DFT results

According to ωB97M-V//r2SCAN+rVV10, MeOH adsorbed on bare Si0.5Ge0.5(100), with buckled dimers (p(2×2)) (coverage 0.82 per nm², intact) (remark: the same calculation in r2SCAN+rVV10 missed its lab check; one random arrangement of the alloy) has an adsorption energy (negative if bound) of -1.31 eV.

At the HSE06-D3//r2SCAN+rVV10 level, NH2 adsorbed on aminated monoclinic HfO2(001), with 3.8 bridging NH2 and 3.8 bridging OH per nm² (coverage 0.95 per nm², intact) (remark: not checked against measurements; the surface is metastable, as it has a lower form) shows an adsorption energy (negative if bound) of -0.89 eV.

According to HSE06-D3//r2SCAN+rVV10, N$_2$O adsorbed on F-terminated Si(100)-(2×1) with one F per dimer atom (coverage 0.85 per nm², intact) (remark: not checked against measurements; at best metastable, as a reacted form is lower in r2SCAN+rVV10) has an adsorption energy (negative if bound) of -0.33 eV.

According to r2SCAN+rVV10//rev-vdW-DF2, Zn(C$_2$H$_5$)$_2$ on Zn-precovered Ir(111) (15.5 Zn/nm²) (1.03 nm² cell) (remark: the same calculation in rev-vdW-DF2 missed its lab check on clean surfaces) has an adsorption energy (negative if bound) of -0.72 eV.

According to RPBE-D3//r2SCAN+rVV10, SF$_4$(ads) on surface-fluorinated α-phase Al$_2$O$_3$(0001) with 15.3 bridging F per 100 Å² (coverage 0.73 per nm², intact) (remark: not checked against measurements) has an adsorption energy (negative if bound) of -0.21 eV.

At the rev-vdW-DF2//r2SCAN+rVV10 level, SiCl$_3$ adsorbed on α-cristobalite SiO$_2$(101) with 4.9 × 10¹⁴ single silanols per cm² (coverage 0.61 per nm², intact) (remark: the same calculation in r2SCAN+rVV10 missed its lab check) shows an adsorption energy (negative if bound) of -0.41 eV.

At the r2SCAN+rVV10 level, TaF5 adsorbed on bare Ge(100), with buckled dimers (p(2×2)) (coverage 0.78 per nm², intact) (remark: this method missed its lab check; counts from the monomer, though the vapour can be largely dimers) shows an adsorption energy (negative if bound) of -1.13 eV.

At the r2SCAN+rVV10 level, SiH$_3$Cl/NiSi(010), clean surface, Pnma setting (b shortest) (coverage 0.89 per nm², intact) (remark: not checked against measurements; partly dissociated, with a bond stretched by over 18%; the thin slab distorts; the surface is metastable, as it has a lower form; at best metastable, as a reacted form is lower in r2SCAN+rVV10) shows an adsorption energy (negative if bound) of -1.23 eV.

According to rev-vdW-DF2, SiF$_2$/C54-TiSi$_2$(111) (Si-terminated, Si precoverage 17.6 nm⁻²) (1.36 nm² cell) (remark: this method missed its lab check on clean surfaces; the surface itself rearranges; the layer rearranges into a lower form than its reference; the layer has a lower arrangement that the search missed; the search may have missed a lower arrangement of the layer) has an adsorption energy (negative if bound) of -2.58 eV and a change in adsorption energy from the clean surface (positive if weaker) of -0.91 eV.

At the RPBE//rev-vdW-DF2 level, Cl adatom on Mo(110) precovered with 7.1 Cl atoms per nm² (1.12 nm² cell) (remark: the same calculation in rev-vdW-DF2 missed its lab check on clean surfaces; the layer rearranges into a higher form than its reference, and a lower one may exist) shows an adsorption energy (negative if bound) of -2.69 eV and a change in adsorption energy from the clean surface (positive if weaker) of 1.14 eV.

At the rev-vdW-DF2 level, NHNH adsorbed on the Cu(111) surface (remark: this method missed its lab check) shows an adsorption energy (negative if bound) of -0.96 eV and a formation energy (against NH3(g) and H2(g)) of 2.29 eV.

At the RPA@PBEsol//r2SCAN+rVV10 level, atomic F adsorbed on TiN(111), with a full layer of O in the places of the next N (coverage 1.08 per nm²) (remark: not checked against measurements; an idealized termination; a bond of the surface opens) shows an adsorption energy (negative if bound) of -4.30 eV.

At the vdW-DF2 level, SiHCl$_3$ adsorbed on Ru(0001) precovered with 1 ML H in fcc hollows (coverage 0.99 per nm², intact) (remark: not checked against measurements) shows an adsorption energy (negative if bound) of -0.36 eV.

At the r2SCAN+rVV10//rev-vdW-DF2 level, MeCpH adsorbed on Pt(111) (MeCpH: 1-methylcyclopentadiene) (remark: the same calculation in rev-vdW-DF2 missed its lab check) shows an adsorption energy (negative if bound) of -2.90 eV and a formation energy (against CH4(g) and H2(g)) of 4.42 eV.

According to optB88-vdW//rev-vdW-DF2, Al(CH$_3$CH(CH$_2$)CH$_3$)F$_2$ adsorbate on NiAl(110) with mixed Al/Ni termination (remark: the same calculation in rev-vdW-DF2 missed its lab check) has an adsorption energy (negative if bound) of -2.01 eV and a formation energy (against Al(s), CH4(g), HF(g) and H2(g)) of -2.43 eV.

According to optB88-vdW//rev-vdW-DF2, adsorbed SiClI$_3$ on Si-terminated CoSi$_2$(111) (remark: the same calculation in rev-vdW-DF2 missed its lab check) has an adsorption energy (negative if bound) of -0.83 eV and a formation energy (against HCl(g), SiH4(g), HI(g) and H2(g)) of -3.66 eV.

At the optB88-vdW//rev-vdW-DF2 level, N$_2$ adsorbed on the SiCl-precovered (9.4 nm⁻²), Co/Si-terminated CoSi(100) surface (1.17 nm² cell) (remark: the same calculation in rev-vdW-DF2 missed its lab check on clean surfaces) shows an adsorption energy (negative if bound) of -0.15 eV.

According to RPBE//rev-vdW-DF2, SiH$_2$Br$_2$(ads) on Si-terminated MoSi$_2$(112), tetragonal phase (remark: the same calculation in rev-vdW-DF2 missed its lab check) has an adsorption energy (negative if bound) of 0.18 eV and a formation energy (against HBr(g), SiH4(g) and H2(g)) of -1.20 eV.

According to r2SCAN+rVV10//rev-vdW-DF2, C2H6 adsorbed on Si-terminated MnP-type RhSi(011) (axes b < a < c) (remark: the same calculation in rev-vdW-DF2 missed its lab check) has an adsorption energy (negative if bound) of -0.30 eV and a formation energy (against CH4(g) and H2(g)) of 0.50 eV.

At the rev-vdW-DF2//r2SCAN+rVV10 level, GeH4 adsorbed on hydroxylated hexagonal La2O3(0001), with 10.0 OH per nm² (coverage 0.83 per nm², intact) (remark: not checked against measurements; one of several forms of this termination; the surface is metastable, as it has a lower form) shows an adsorption energy (negative if bound) of -0.26 eV.

According to HSE06-D3//r2SCAN+rVV10, dicobalt hexacarbonyl tert-butylacetylene adsorbed on hydroxylated monoclinic ZrO2(-111), with 4.5 bridging OH per nm² (coverage 0.75 per nm², intact) (remark: not checked against measurements; at best metastable, as a reacted form is lower in r2SCAN+rVV10) has an adsorption energy (negative if bound) of -1.38 eV.

At the r2SCAN+rVV10//rev-vdW-DF2 level, CH2NH adsorbed on Hf/N-terminated HfN(100) (remark: the same calculation in rev-vdW-DF2 missed its lab check) shows an adsorption energy (negative if bound) of -2.45 eV and a formation energy (against CH4(g), NH3(g) and H2(g)) of 0.23 eV.

At the rev-vdW-DF2 level, adsorbed SiH$_3$CH$_3$ on Si-terminated NiSi$_2$(111) (remark: this method missed its lab check) shows an adsorption energy (negative if bound) of -0.28 eV and a formation energy (against CH4(g), SiH4(g) and H2(g)) of -0.03 eV.

At the vdW-DF2 level, Si(nPr)(OMe)3 adsorbed on W(110), with half a layer of O in threefold hollows (2×1) (coverage 0.59 per nm², intact) (remark: not checked against measurements) shows an adsorption energy (negative if bound) of -1.07 eV.